## wurtzite ZnO, Sn–vacancy defect pair (Sn$_{\mathrm{Zn}}$–Vac$_{\mathrm{Zn}}$), charge +2, spin 1, about Cs symmetry, nucleus: O with 4 Zn at 1.95 to 1.99 Å, 3.02 Å from the atom with the most spin, mean of 2 alike
HSE06 hybrid DFT results
isotropic part of the ¹⁷O hyperfine tensor: -2.03 MHz
¹⁷O dipolar hyperfine coupling T (A∥ = a$_{iso}$ + 2T): -2.91 MHz
¹⁷O quadrupole coupling constant: -0.61 MHz
asymmetry parameter of the electric-field-gradient (EFG) tensor: 0.52
Voronoi spin population of the atom: 0.031 electrons
site-projected net spin of s character (PAW sphere): 0.001 electrons

## InGaZnO$_{4}$ in the amorphous state, In atom (with a share of the trapped electrons; neighbours O at 2.21, 2.22, 2.22 and 2.25 Å; H at 1.97 Å; nearest metal In at 2.87 Å; 1.97 Å from the defect) at an O vacancy holding one H (charge -1; as H on metal; the missing O was bonded to 2 In and 1 Zn; nearest metals In at 2.0 Å, In at 2.1 Å, Zn at 2.4 Å, Ga at 2.8 Å and Ga at 2.9 Å)
r2SCAN meta-GGA results
remark: such values missed their lab check, which had only other elements; a learned potential made the glass; metals trap two of the electrons, and in HSE06 such forms are almost never as stable as charge +1; the sign means little, as η is near 1
¹¹⁵In quadrupole coupling C_Q (eQV_zz/h): 75 MHz
EFG tensor asymmetry: 0.97

## amorphous phase of In-Ga-Zn-O with 1:3:2 cation stoichiometry, Ga atom (bonded to 4 O; 1.91 Å from the defect) at an O vacancy (charge +2; the missing O was bonded to 3 Ga; nearest metals Ga at 1.9 Å, Ga at 1.9 Å, Ga at 2.4 Å, Zn at 2.7 Å and Zn at 3.1 Å)
r2SCAN meta-GGA results
remark: such values missed their lab check; a learned potential made the glass
C_Q (e²qQ/h) of ⁷¹Ga: -26.3 MHz
EFG tensor asymmetry: 0.43

## gas-phase reaction ZnMe(NEtMe) → Zn(NEtMe) + Me
a collision-limit estimate on r2SCAN-D4//PBE0-D3(BJ) results
remark: not checked against measurements
maximum possible log10 k∞ at 200 °C, k∞ in s⁻¹: -14.4
maximum possible log10 k∞ at 300 °C, k∞ in s⁻¹: -8.7
maximum possible log10 k∞ at 400 °C, k∞ in s⁻¹: -4.7

## slab model of the orthorhombic Pca21 HfO$_{2}$ (001) surface (free-standing, 5 cation layers), polar axis along c, clean surfaces, labeled by the as-cut polarization
PBEsol on r2SCAN+rVV10 geometries results
remark: not checked against measurements; the film left that phase as it relaxed, and what it became depends on the search
slab energy in excess of the bulk crystal divided by the total area of both surfaces: 1.645 J m⁻²
ΔE$_{tot}$ w.r.t. the bulk P21/c phase: 598.1 meV per cation
difference in vacuum energy level, positively poled face minus negatively poled face: -0.02 eV

## the Ti adatom on Al/Ti-terminated Cmmm Al2Ti(010), ideal cut, lowest-energy termination, with the a axis shorter than b
RPBE results
remark: not checked against measurements; its lowest form is Ti on Al's site plus Al adatom; uses lower magnetic states in which it wasn't relaxed
effective formation energy with chemical potentials set by the stoichiometric bulk crystal at 300 °C: 2.22 eV

## breaking of the Y-O bond in a cluster model of Y$_{2}$O$_{3}$, YCl$_{2}$(H$_{2}$O)-OY(OH)$_{2}$(H$_{2}$O), on reaction with HF$_{2}$⁻ in the aqueous phase, 3 additional explicit water molecules, 1 M etchant, pathway in which the metal first binds the incoming group
ωB97M-V/SMD//B3LYP-D4 results
remark: this method missed its lab check; the metal has fewer neighbors than in many solids, so may react far more easily than its film; the metal may hold too few waters; ωB97M-V's barriers on metals are below measured ones; forms with a further bridge, which can be much lower, were left out
in vacuo electronic energy contribution to the free energy of activation at 25 °C: 3.8 kJ mol⁻¹
ΔΔG‡_solv (continuum model, 25 °C): 50.9 kJ mol⁻¹
zero-point correction to the Gibbs free energy barrier at 25 °C: -2.2 kJ mol⁻¹
thermal enthalpy component of the free energy barrier at 25 °C: -1.6 kJ mol⁻¹
entropic component of the activation free energy (−TΔS, 25 °C): 1.4 kJ mol⁻¹

## SiH3(NiPr2) adsorbed on Ru(0001), with a quarter layer of O in hcp hollows (2×2), coverage 0.99 per nm², intact
rev-vdW-DF2 results
remark: at best metastable, as a reacted form is lower in r2SCAN+rVV10
length of the shortest adsorbate-to-surface H-Ru bond: 1.75 Å

## a-Ga-Zn-O (cation ratio Ga:Zn = 1:2), O vacancy holding one H (charge 0; as H on metal; the missing O was bonded to 1 Ga and 3 Zn; nearest metals Ga at 1.8 Å, Zn at 2.1 Å, Zn at 2.2 Å, Zn at 3.0 Å and Ga at 3.3 Å)
HSE06 hybrid DFT results
remark: not checked against measurements; a learned potential made the glass
E(q) − [E(q+1) + E(q−1)]/2 (positive means charge state q is never stable): 0.81 eV

## CH$_{3}$C(CH$_{2}$)CH$_{3}$* → CH$_{3}$C(CH)CH$_{3}$* + H* on Rh(111)
harmonic transition-state theory on rev-vdW-DF2 results
remark: this method missed its lab check on barriers
log10(k$_{f}$/s⁻¹) at 200 °C: 9.8
log10(k$_{f}$/s⁻¹) at 300 °C: 10.4
log10(k$_{f}$/s⁻¹) at 400 °C: 10.8
300 °C reverse rate constant per site at unit coverages, log10(k/s⁻¹): 8.2
log10 of the fraction of gas-phase collisions with the surface that lead to reaction at 300 °C: 0.0

## gas-phase reaction Ru(dmpd)2 + Si(NH2)4 → Ru(NHSi(NH2)3)(dmpd) + Hdmpd, second reactant: a molecular model of an amino group; surface modeled: silicon nitride; Hdmpd: 2,4-dimethyl-1,3-pentadiene, dmpd: 2,4-dimethylpentadienyl
PBE0-D3(BJ)//ωB97X-D3(BJ) results
remark: not checked against measurements; the saddle lies below the separated products
Δ‡H at 298 K (singlet PES, referenced to separated reactants): 66.6 kJ mol⁻¹

## fluorine-on-oxygen substitutional defect in amorphous indium-gallium-zinc oxide (In:Ga:Zn molar ratio of 4:2:3), E$_{F}$ at the CBM, chemical potentials referenced to ½F$_{2}$ and ½O$_{2}$
HSE06 (relaxed in HSE06) results
remark: a learned potential made the glass; not checked against measurements
root-mean-square deviation of the formation energy from its site average, charge +1: 0.32 eV

## individual In atom on an uncovered TiN(100) substrate
transition-state theory on RPBE with r2SCAN+rVV10's prefactor results
remark: the same calculation in r2SCAN+rVV10 missed its lab check on barriers; the program warned about an electronic state
site-to-site jump frequency per path along the easiest direction at 25 °C: 8.5e+08 s⁻¹
site-to-site jump frequency per path along the easiest direction at 100 °C: 3.6e+09 s⁻¹
site-to-site jump frequency per path along the easiest direction at 250 °C: 1.9e+10 s⁻¹
site-to-site jump frequency per path along the easiest direction at 400 °C: 4.7e+10 s⁻¹

## gaseous Ru(C2H4), name: (ethylene)ruthenium
ωB97M-V without VV10//ωB97X-D3(BJ) results
remark: not checked against measurements
isotropic static electronic polarizability: 9.86 Å^3

## hydroxylated monoclinic ZrO$_{2}$($\bar{1}$11) with 4.5 bridging OH nm⁻², reaction [C2H3O2]* + Ru(tmm)(CO)3 → [C2H3O2]Ru(tmm)(CO)2* + CO (Ru(tmm)(CO)3 = tricarbonyl(trimethylenemethane)ruthenium) at a full inhibitor layer of acetic acid (bound by AcOH + OH* → C2H3O2* + H2O; 4.5 per nm²), less one molecule per cell,, 1.33 nm² slab cell, gas phase at 10 Pa
transition-state theory on ωB97M-V//r2SCAN+rVV10 results
remark: not checked against measurements; an unconfirmed saddle; with estimated vibrations
log k (base 10, k in s⁻¹) for the surface reaction from the adsorbed state at 250 °C: -4.2

## thermal AB-cycle ALD of Mo$_{3}$Si (A = MoI$_{4}$, B = Si$_{2}$H$_{6}$) on Si-terminated Mo$_{3}$Si(110), doses: 10 Pa for 2 s then 100 Pa for 10 s, with 5 s purges
a mean-field microkinetic model on rev-vdW-DF2 (worse than guessing on published processes) results
remark: this model missed its lab check; growth from the precursor alone may be false; some by-products' volatility is assumed; by-products leave only because the model's crowding weakens their binding; self-limited growth, off the film's composition; the amount may depend on the film's assumed reach
net number of Mo atoms deposited per unit area per cycle at 200 °C: 19 atoms/nm²
net number of Si atoms deposited per unit area per cycle at 200 °C: 39 atoms/nm²

## amorphous In-Zn oxide (In:Zn = 1:5), In atom (bonded to 6 O; 3.80 Å from the defect) at an O vacancy (charge 0; the missing O was bonded to 4 Zn; nearest metals Zn at 1.5 Å, Zn at 1.8 Å, Zn at 2.0 Å, Zn at 2.4 Å and Zn at 3.2 Å)
HSE06 on r2SCAN geometries results
remark: such values missed their lab check, which had only other elements; a learned potential made the glass
¹¹⁵In quadrupole coupling C_Q (eQV_zz/h): -193 MHz

## Zn and V co-doped wurtzite AlN (8.33% and 4.17% of cation sites, respectively), no applied stress, one SQS realization with cell contents Al$_{42}$Zn$_{4}$V$_{2}$N$_{48}$
r2SCAN+rVV10 results
mean Al charge state from Bader partitioning, positive for electron loss: 2.50 e
mean Zn charge state from Bader partitioning, positive for electron loss: 1.11 e
mean V charge state from Bader partitioning, positive for electron loss: 2.00 e
mean N charge state from Bader partitioning, positive for electron loss: -2.36 e

## amorphous Al$_{2}$O$_{3}$ film surface with an areal OH density of 7.2/nm², tricarbonyl(trimethylenemethane)ruthenium adsorbed on a full inhibitor layer of butylphosphonic acid (bound by BuPO3H2 + OH* → PC4H10O3* + H2O; 5.4 per nm²), 1.11 nm² surface unit cell
r2SCAN+rVV10 results
remark: not checked against measurements; one patch of a glass that a learned potential made; the reference layer relaxed to a lower form; the slab has a lower form
molecular ΔE$_{ads}$ (negative for binding): -0.57 eV

## La$_{3}$HfSb$_{5}$ in #193, r²SCAN geometry
r2SCAN+SOC + Boltzmann transport with a constant relaxation time results
remark: the same calculation in r2SCAN missed its lab check on Hall coefficients for a constant mean free path; without dispersion, so weakly bound layers or chains may lie too far apart; may not be converged; so anisotropic that a polycrystal's value can lie far from the mean
ordinary Hall effect (OHE) coefficient in a weak a-axis magnetic field at 295 K (negative for electrons): 7.29 ×10⁻¹⁰ m³/C
low-field ordinary R$_{H}$ (295 K, H ∥ c): 24.1 ×10⁻¹⁰ m³/C
low-field ordinary Hall constant at 295 K, averaged over field directions (positive if hole-like): 12.9 ×10⁻¹⁰ m³/C

## amorphous SiO$_{2}$ film surface with an areal OH density of 4.1/nm², reaction O-[C3H9Si]* + Hf(MeCp)2Me(OMe) → O-Hf(MeCp)2(OMe)* + [C3H9Si]Me (Hf(MeCp)2Me(OMe) = methoxo(methyl)bis(methylcyclopentadienyl)hafnium) at a full inhibitor layer of (dimethylamino)trimethylsilane (bound by SiMe3(NMe2) + H* → SiC3H9* + C2H7N; 2.8 per nm²), 1.45 nm² surface unit cell
ωB97M-V//r2SCAN+rVV10 results
remark: not checked against measurements; from a constrained structure, not a true saddle; one patch of a glass that a learned potential made; the slab has a lower form
transition-state energy relative to the separated reactants: 2.79 eV
reaction barrier from the adsorbed state: 3.63 eV

## ZrBi in #63, r2SCAN-relaxed structure, a < b < c
r2SCAN+SOC + Boltzmann transport with a constant mean free path results
remark: the same calculation in r2SCAN missed its lab check
n$_{H}$(295 K) from the magnitude of the mean Hall coefficient: 0.725 ×10²² cm⁻³
Hall mobility μ$_{H}$ at 295 K per nanometer of mean free path: 2.28 cm²/Vs

## ZrPtAl in #189, r²SCAN geometry
r2SCAN + Boltzmann transport with a constant mean free path results
remark: this method missed its lab check; so anisotropic that a polycrystal's value can lie far from the mean
n$_{H}$(295 K) from the magnitude of the mean Hall coefficient: 0.975 ×10²² cm⁻³
Hall mobility μ$_{H}$ at 295 K per nanometer of mean free path: 3.75 cm²/Vs

## amorphous phase of In-Ga-Zn-O with 3:1:2 cation stoichiometry, H atom (neighbours In at 1.78 Å (which has 5 O), Zn at 1.82 Å (4 O); nearest O at 2.46 and 2.46 Å) at interstitial H (charge -1; as H on metal; nearest metals In at 1.8 Å, Zn at 1.8 Å, In at 2.8 Å, Zn at 2.8 Å and Zn at 3.0 Å)
HSE06 on r2SCAN geometries results
remark: such values missed their lab check, which had only other elements; a learned potential made the glass; usually not the lowest form at this charge; includes a lasting rearrangement of the glass
NQCC C_Q for ²H: 0.063 MHz
EFG tensor asymmetry: 0.24

## C in Fd-3m, Pd on C's site
HSE06 hybrid DFT results
remark: a charge may not be stable
lower end of the stable charge-state range: -2 e

## the Σ43 (335)[1-10] symmetric tilt grain boundary in rock-salt TiC
DFT (PBEsol) results
remark: not checked against measurements
work of separation (W$_{sep}$): 5.43 J m⁻²

## Ca and Zr co-doped wurtzite Al$_{0.75}$Sc$_{0.25}$N (4.17% and 4.17% of cation sites, respectively), no applied stress, one SQS realization with cell contents Al$_{32}$Sc$_{12}$Zr$_{2}$Ca$_{2}$N$_{48}$
r2SCAN meta-GGA results
remark: the same calculation in r2SCAN+rVV10 missed its lab check
in-plane optical dielectric constant (perpendicular to c): 4.99
electronic dielectric constant along [0001]: 5.21

## octafluorocyclobutane adsorbed on Si(111), with one H on each top Si atom, coverage 0.87 per nm², intact
rev-vdW-DF2//r2SCAN+rVV10 results
remark: not checked against measurements
adsorption energy E$_{ads}$ (negative = exothermic): -0.22 eV

## first transition state in the aqueous cleavage of the Ge-O bond of Ge(OH)2F-OSiH3 (a cluster model of SiGe's oxide) by HF, 3 further explicit waters, etchant at 1 mol/L, associative path; at this point: Ge-F forms and H transfer
ωB97M-V/SMD//B3LYP-D4 results
Wiberg bond order (WBO) of the germanium–oxygen bond to the leaving group: 0.76
partial charge on the central Ge from IAO population analysis: 1.83 e
charge of the departing O atom in the intrinsic atomic orbital basis: -0.97 e
Wiberg bond order of the Ge–F bond being formed: 0.11

## 2×1-reconstructed (100) face of germanium with one hydrogen atom chemisorbed on every dimer atom, band of the twist of CH2 bonded to C and N (3 modes per cell) at the reacting site after the step Ge-H* + Hf(NEtMe)4 → Ge-Hf(NEtMe)3* + HNEtMe, 1.3 nm² supercell
rev-vdW-DF2 results
remark: the product may have lower forms
mean harmonic wavenumber weighted by IR intensity: 1272 1/cm

## B1 MgO, substitutional Al impurity at the Mg site (Al$_{\mathrm{Mg}}$), q = +1, n$_{def}$ = 1 × 10²⁰ cm⁻³, no scattering by free carriers
HSE06 (partly with r2SCAN force constants) + T-matrix and Boltzmann transport results
remark: the same calculation in r2SCAN missed its lab check on dopants that give free carriers; the defect's scattering is probably a little low
lattice thermal conductivity at room temperature with defect scattering from force-constant changes only: 50.2 W/m·K

## stack of HfO2/SiO2 on Si0.75Ge0.25(001) strained to Si, interface 2, the first interface of SiO2 with HfO2
HSE06 hybrid DFT results
remark: one small model of the interface; the alloy is an ordered stand-in; this method missed its lab check
VBO, E$_{VBM}$(a-SiO$_{2}$) − E$_{VBM}$(a-HfO$_{2}$): -0.31 eV
electron barrier height from the amorphous SiO$_{2}$ CBM to the amorphous HfO$_{2}$ CBM: -1.61 eV